DFT results

Task: estimate the DFT (r2SCAN) result for Ca2Rh3IrSb4 (P-4m2, tetragonal).
Answer: plasma frequency ω_p 3.74 eV, RMS Fermi velocity 4.57 ×10⁵ m/s, ρ_0λ product 17.3 ×10⁻¹⁶ Ω m², smallest principal plasma frequency 1.63 eV, plasma frequency along the direction where it is highest 4.43 eV and product of resistivity and electron mean free path along the most favourable axis 12.3 ×10⁻¹⁶ Ω m²

Task: estimate the r2SCAN+rVV10 result for C13H15FN2O2 (C2/c, monoclinic).
Answer: convex hull distance ΔE_hull 121 meV/atom, atomisation energy per atom 4.92 eV per atom and density 1.46 g/cm3

Q: What does DFT (r2SCAN) give for Sc3PtGa3Ge2 (P-62m, hexagonal)?
A: The Ga quadrupolar coupling constant C_Q (absolute value) is 25.5 MHz, the highest nuclear quadrupole resonance frequency of gallium is 12.9 MHz, the main component V_zz of the EFG tensor at Ge is -9.86 ×10²¹ V/m², the Ge quadrupolar asymmetry parameter η_Q is 0.00, the Ge quadrupolar coupling constant C_Q (absolute value) is 46.7 MHz and the highest nuclear quadrupole resonance frequency of germanium is 7.79 MHz.

Task: estimate the r2SCAN+U+rVV10 result for CsHgCo2Br8 (R-3, rhombohedral).
Answer: V/N 30.6 Å³ per atom